Formula  Space group  Case  experiment  Method  Remark  Result
tetragonal Cu$_2$AgI$_4$  P$\bar{4}$2m, #111  -1% biaxial strain parallel to (110)  -  PBEsol+D3(BJ)  -  density of states within about 0.2 eV of the Fermi energy 0.806 states/eV per atom
tetragonal InScY$_2$N$_4$  I$\bar{4}$m2, #119  -  -  AM05  -  conduction-band effective mass 0.30 m0
Al6Sb5As  Cm  -  -  DFT (PBEsol)  -  average volume per atom 28.2 Å3/atom
monoclinic NiGeF$_4$  C2/c, #15  -  -  DFT (PBEsol)  doubtful  directional harmonic mean hole mass ⟨1/m$_h$*⟩⁻¹ 4.602 m0
Zr4Ir2Co  R-3m  at 16 GPa  -  optPBE-vdW  -  density of states within about 0.2 eV of the Fermi energy 0.749 states/eV per atom; near-E$_F$ spin polarization 17.69 %; largest on-site spin moment 0.778 μ_B
Ge3Pb5  Fmm2  -  -  PET-MAD-S 1.6 (machine-learned potential)  -  average volume per atom 34.1 Å3/atom
orthorhombic AgCs$_2$Cl  Cmcm, #63  -  -  r2SCAN meta-GGA  -  compression modulus 11 GPa
tetragonal Rb$_2$TeCl$_4$Br$_2$  I4/mmm, #139  -  -  SCAN  -  conduction-band effective mass 0.50 m0
tetragonal Ag$_5$MgSr  I$\bar{4}$m2, #119  -  -  HSE06 hybrid DFT  -  density of states within about 0.2 eV of the Fermi energy 0.362 states/eV per atom; modulus of rigidity (Hill average) 19.30 GPa; Hill-averaged Young's modulus 51.97 GPa; elastic constant C$_{11}$ 78.63 GPa; elastic constant C$_{12}$ 57.70 GPa; elastic constant C$_{13}$ 32.94 GPa
orthorhombic Al$_5$Ru$_3$Co$_3$Ge  Cmm2, #35  -  -  DFT (PBEsol)  -  density of states within about 0.4 eV of the Fermi energy 0.531 states/eV per atom
monoclinic C$_2$H$_5$F$_6$N$_2$Bi  P2$_1$/c, #14  -  -  rVV10  -  compression modulus 13 GPa
tetragonal CuBaSeF  P4/nmm, #129  -  band gap 3.0 eV (298 K, bulk sample, undoped)  GW (G0W0 from HSE06)  -  computed energy band gap 2.85 eV